Calculated properties

Crystal & Case & Method & Calculated lowest direct band-gap energy E$_{dir}$ [eV] & measured \\
\hline
hexagonal SZn & under 7.5 GPa & GW (G0W0@PBE) & 3.825 & SZn (2H, P63mc) at ambient pressure: band gap 3.91 eV (2 K, gap at Gamma) \\